We ran LAK on InLu2Ni2 in Cmmm, #65 (r2SCAN-relaxed structure, c < a < b) and found that its ballistic-limit conductance per cross-sectional area, current crossing the (001) plane is 0.557 ×10¹⁵ S/m², its ballistic-limit conductance per cross-sectional area, current crossing the (100) plane is 0.638 ×10¹⁵ S/m², its ballistic-limit conductance per cross-sectional area, current crossing the (010) plane is 0.312 ×10¹⁵ S/m², its ballistic-limit conductance per cross-sectional area, current crossing the (110) plane is 0.629 ×10¹⁵ S/m², its ballistic-limit conductance per cross-sectional area, current crossing the (101) plane is 0.693 ×10¹⁵ S/m² and its ballistic-limit conductance per cross-sectional area, current crossing the (011) plane is 0.560 ×10¹⁵ S/m².
We ran LAK on C15 Mo2Zr in Fd-3m, #227 (remark: not checked against measurements) and found that its ballistic-limit conductance per cross-sectional area, current crossing the (001) plane is 0.607 ×10¹⁵ S/m², its ballistic-limit conductance per cross-sectional area, current crossing the (110) plane is 0.614 ×10¹⁵ S/m², its ballistic-limit conductance per cross-sectional area, current crossing the (111) plane is 0.599 ×10¹⁵ S/m² and its average Sharvin conductance per unit area over all plane orientations is 0.612 ×10¹⁵ S/m².
We ran r2SCAN with spin–orbit coupling on P2Pd15 in R-3, #148 (at the r2SCAN equilibrium geometry) and found that its ballistic-limit conductance per cross-sectional area, current crossing the (0001) plane is 0.327 ×10¹⁵ S/m², its ballistic-limit conductance per cross-sectional area, current crossing the (10-10) plane is 0.336 ×10¹⁵ S/m², its ballistic-limit conductance per cross-sectional area, current crossing the (11-20) plane is 0.335 ×10¹⁵ S/m² and its ballistic-limit conductance per cross-sectional area, current crossing the (10-11) plane is 0.333 ×10¹⁵ S/m².
We ran hybrid DFT (HSE06) on AuCu3-type MgPd3 (at the r2SCAN equilibrium geometry) and found that its ballistic-limit conductance per cross-sectional area, current crossing the (001) plane is 0.773 ×10¹⁵ S/m², its ballistic-limit conductance per cross-sectional area, current crossing the (110) plane is 0.827 ×10¹⁵ S/m² and its ballistic-limit conductance per cross-sectional area, current crossing the (111) plane is 0.823 ×10¹⁵ S/m².
When YPd2Si in Pnma (r2SCAN structure, axes c < b < a) is calculated with r2SCAN with spin–orbit coupling, the ballistic-limit conductance per cross-sectional area, current crossing the (001) plane is 0.182 ×10¹⁵ S/m², the ballistic-limit conductance per cross-sectional area, current crossing the (100) plane is 0.240 ×10¹⁵ S/m², the ballistic-limit conductance per cross-sectional area, current crossing the (010) plane is 0.315 ×10¹⁵ S/m², the ballistic-limit conductance per cross-sectional area, current crossing the (110) plane is 0.272 ×10¹⁵ S/m², the ballistic-limit conductance per cross-sectional area, current crossing the (101) plane is 0.212 ×10¹⁵ S/m² and the ballistic-limit conductance per cross-sectional area, current crossing the (011) plane is 0.238 ×10¹⁵ S/m².
We ran DFT (PBEsol) on GeHfMo in Pnma, #62 (geometry optimized at the r²SCAN level, axis convention b < a < c) and found that its ballistic-limit conductance per cross-sectional area, current crossing the (111) plane is 0.331 ×10¹⁵ S/m².
When AlPtZr in P-62c, #190 (at the r2SCAN equilibrium geometry) is calculated with DFT (r2SCAN), the ballistic-limit conductance per cross-sectional area, current crossing the (0001) plane is 0.480 ×10¹⁵ S/m², the ballistic-limit conductance per cross-sectional area, current crossing the (10-10) plane is 0.208 ×10¹⁵ S/m², the ballistic-limit conductance per cross-sectional area, current crossing the (11-20) plane is 0.213 ×10¹⁵ S/m² and the ballistic-limit conductance per cross-sectional area, current crossing the (10-11) plane is 0.349 ×10¹⁵ S/m².
When GePdTi in Pnma, #62 (geometry optimized at the r²SCAN level, axis convention b < a < c) is calculated with DFT (PBEsol), the ballistic-limit conductance per cross-sectional area, current crossing the (111) plane is 0.0633 ×10¹⁵ S/m².
When Zr3Cu4Si4 in Immm (r2SCAN structure, axes a < b < c) is calculated with DFT (PBEsol), the ballistic-limit conductance per cross-sectional area, current crossing the (111) plane is 0.393 ×10¹⁵ S/m².
We ran LAK on InRuSc2 in P4/mmm, #123 (at the r2SCAN equilibrium geometry) and found that its ballistic-limit conductance per cross-sectional area, current crossing the (001) plane is 0.460 ×10¹⁵ S/m², its ballistic-limit conductance per cross-sectional area, current crossing the (100) plane is 0.300 ×10¹⁵ S/m², its ballistic-limit conductance per cross-sectional area, current crossing the (110) plane is 0.339 ×10¹⁵ S/m², its ballistic-limit conductance per cross-sectional area, current crossing the (101) plane is 0.370 ×10¹⁵ S/m² and its ballistic-limit conductance per cross-sectional area, current crossing the (111) plane is 0.375 ×10¹⁵ S/m².
We ran DFT (PBEsol) on L21 InNi2Zr (at the r2SCAN equilibrium geometry) and found that its ballistic-limit conductance per cross-sectional area, current crossing the (001) plane is 0.647 ×10¹⁵ S/m², its ballistic-limit conductance per cross-sectional area, current crossing the (110) plane is 0.702 ×10¹⁵ S/m² and its ballistic-limit conductance per cross-sectional area, current crossing the (111) plane is 0.755 ×10¹⁵ S/m².
We ran DFT (r2SCAN) on Y3Tl5 in Cmcm (r2SCAN structure, axes b < a < c) and found that its ballistic-limit conductance per cross-sectional area, current crossing the (001) plane is 0.325 ×10¹⁵ S/m², its ballistic-limit conductance per cross-sectional area, current crossing the (100) plane is 0.333 ×10¹⁵ S/m², its ballistic-limit conductance per cross-sectional area, current crossing the (010) plane is 0.299 ×10¹⁵ S/m², its ballistic-limit conductance per cross-sectional area, current crossing the (110) plane is 0.316 ×10¹⁵ S/m², its ballistic-limit conductance per cross-sectional area, current crossing the (101) plane is 0.315 ×10¹⁵ S/m² and its ballistic-limit conductance per cross-sectional area, current crossing the (011) plane is 0.317 ×10¹⁵ S/m².